DFT (r2SCAN) gives interstitial O atom in the vicinity of the a-HfO2/a-In2O3 interface (charge-dependent bonding (+2: 2 In + 1 O, -2: 3 In), 5.0 Å within a-In2O3 from interface 2) (remark: one site in one model; a metastable level in HSE06; the glass itself may hold the carrier; includes a wider rearrangement of the stack; not converged with the cell's size; the same calculation in HSE06 missed its lab check) a -1/-2 trap level above the valence band edge of amorphous In2O3 of 0.93 eV.